Crystal; Space group; Case; Theory; Result
Mo-Ru compound MoRu3; P63/mmc; (0001)-oriented surface, 8.6 Å thick film; PBEsol; "mean distance to the nearest neighbour 2.545 Å; distance between the film's outermost nuclei 6.344 Å; shortest distance between two atoms 2.534 Å"
titanium tantalum silicide TiTaSi4; Pmma; (1 0 0)-oriented surface, 7.1 Å thick film; LDA; "mean distance to the nearest neighbour 2.449 Å; distance between the film's outermost nuclei 5.641 Å; shortest distance between two atoms 2.336 Å"
Rh-Co compound RhCo; P-6m2; (11-20)-oriented surface, 8.0 Å thick film; PBE; "mean distance to the nearest neighbour 2.486 Å; distance between the film's outermost nuclei 6.676 Å; shortest distance between two atoms 2.418 Å"
TiSiC2; P63mc; (10-10) surface, 5.5 Å film; PBE; "mean distance to the nearest neighbour 1.862 Å; distance between the film's outermost nuclei 5.077 Å; shortest distance between two atoms 1.810 Å"
ordered MoSe0.25S0.75Te; -; nanosheet; PBE; "mean distance to the nearest neighbour 2.540 Å; height between the outermost atoms 3.550 Å; lattice constant a 6.764 Å; mean distance from S to its 3 nearest neighbours 2.434 Å; mean distance from Se to its 3 nearest neighbours 2.569 Å"
cubic SrF2; Fm-3m; (111) surface, 16.6 Å film; r²SCAN; "mean distance to the nearest neighbour 2.499 Å; distance between the film's outermost nuclei 15.00 Å; shortest distance between two atoms 2.490 Å"
LaNiBN(0 0 1) slab; P4/nmm; 14.9 Å thick film; PBE; "mean distance to the nearest neighbour 1.914 Å; distance between the film's outermost nuclei 12.65 Å; shortest distance between two atoms 1.442 Å"
Th2S3-type Ti2O3; Pnma; (100) surface, 7.9 Å film; PBE; "mean distance to the nearest neighbour 1.993 Å; distance between the film's outermost nuclei 7.767 Å; shortest distance between two atoms 1.849 Å"
C54 TiSi2; Fddd; (001) surface, 8.5 Å film; PBEsol; "mean distance to the nearest neighbour 2.505 Å; distance between the film's outermost nuclei 6.405 Å; shortest distance between two atoms 2.481 Å"
ordered NiGe0.5Si0.5(1 0 0) slab; Pmn21; 5.1 Å thick film; PBE; "mean distance to the nearest neighbour 2.288 Å; distance between the film's outermost nuclei 3.368 Å; shortest distance between two atoms 2.244 Å"
Ta-Ti-Ru compound TaTiRu2; -; (110) slab, thickness ≈ 9 Å, Co substituted for the outermost Ru; PBE; "mean distance to the nearest neighbour 2.564 Å; height between the outermost atoms 6.596 Å; distance from a replaced site to the nearest atom of the rest of the film 2.450 Å"
wurtzite cadmium monosulfide(10-10) slab; P63mc; 14.5 Å thick film; PBE; "mean distance to the nearest neighbour 2.523 Å; distance between the film's outermost nuclei 12.54 Å; shortest distance between two atoms 2.436 Å"